Computed values

r2SCAN+rVV10 gives bare 2×2-reconstructed Si(111) containing adatoms and rest atoms, following chlorine adsorption to 7.8 × 10¹⁴ cm⁻² (lateral cell area of 1.53 nm²) (remark: a rebuilt layer, which a real surface needn't reach; from a provisional projection) a mean Cl-Si ICOHP (added Cl bonded to 1 Si) of -7.18 eV and a mean Cl-Si bond order ICOBI (added Cl bonded to 1 Si) of 0.91.